Computed values

When orthorhombic Pb3STe2 [Immm, no. 71] ((010) in-plane biaxial strain of +3%, no out-of-plane cell relaxation) is calculated with mTASK, the harmonic mean of the directional hole effective masses is 0.166 mₑ.

We ran PBEsol on rhombohedral BaAl2GeO6 [R-3, no. 148] (remark: doubtful: two programs disagree under PBEsol) and found that its harmonic mean of the directional hole effective masses is 1.879 mₑ.